Simulation summary

Calculations on the gas-phase oxidative addition MoHCp(CO)2 + H2O → MoH2Cp(OH)(CO)2 with ωB97X-D3(BJ) yield a Hirshfeld charge of the molybdenum atom in the product of 0.41 e.